Computed values

| crystal | space group | system | method | remark | average thermal kink spacing estimated at 25 °C for non-interacting kinks [nm] |
|---|---|---|---|---|---|
| copper (Cu) | Fm-3m | kink in the [1-10]-oriented step on the (110) surface, from the unreconstructed (15 17 -3) vicinal surface, kink spacing 7.6 Å, terrace width 9.5 Å | GGA-PBEsol | the same calculation in r2SCAN+rVV10 missed its lab check; not converged with the slab's thickness or the k-mesh | 100 |